Simulation summary

tetragonal IrRh2Sn in I4/mmm, no. 139, ruthenium-for-iridium substitution, 1-in-8 replacement | rSCAN (remark: doubtful) | electronic density of states near the Fermi level (within about 0.4 eV): 0.907 states/eV per atom
hexagonal CMoSTi in P-6m2, no. 187, phosphorus-for-sulfur substitution (next to 6 Mo), 12.5% P doping | GGA-PBE | electronic density of states near the Fermi level (within about 0.4 eV): 0.487 states/eV per atom
C15 ZrZn2 in Fd-3m, In substituting for Zn, 1 in 16 | r²SCAN (remark: doubtful) | electronic density of states near the Fermi level (within about 0.4 eV): 0.889 states/eV per atom
LaCu2Ge2 in I4/mmm, neutral Ge vacancy, 25-atom cell | WC | electronic density of states near the Fermi level (within about 0.4 eV): 0.348 states/eV per atom
orthorhombic CHfN2TiZr in Amm2, no. 38 | GGA-PBE (remark: doubtful: the k-mesh, or the interpolation on it, may be too coarse) | electronic density of states near the Fermi level (within about 0.4 eV): 0.301 states/eV per atom
monoclinic CHf6N5 in P2/m, no. 10, antimony-for-hafnium substitution (site 2 of 4), 8.33% Sb doping | GGA-PBEsol | electronic density of states near the Fermi level (within about 0.4 eV): 0.267 states/eV per atom
monoclinic CHf2N in P2/m, no. 10 | r²SCAN | electronic density of states near the Fermi level (within about 0.4 eV): 0.215 states/eV per atom
monoclinic Si8TaW3 in C2/m, no. 12 | WC | electronic density of states near the Fermi level (within about 0.4 eV): 0.208 states/eV per atom
orthorhombic Ge2NbSi2Ti3 in Pmmm, no. 47, aluminum-for-germanium substitution, 25% Al doping | WC | electronic density of states near the Fermi level (within about 0.4 eV): 0.635 states/eV per atom
hexagonal Co6LiP4 in P-6m2, no. 187, tellurium-for-phosphorus substitution (9-fold site), 25% Te doping | WC | electronic density of states near the Fermi level (within about 0.4 eV): 0.640 states/eV per atom
trigonal C2Mo3N2Nb in P3m1, no. 156, phosphorus-for-carbon substitution (next to 6 Mo), 1-in-8 replacement | GGA-PBE | electronic density of states near the Fermi level (within about 0.4 eV): 0.315 states/eV per atom
tetragonal Ba2CuHgS4 in P4/mmm, no. 123, arsenic-for-sulfur substitution (5-fold site), 1-in-16 replacement | revPBE (remark: doubtful) | electronic density of states near the Fermi level (within about 0.4 eV): 0.229 states/eV per atom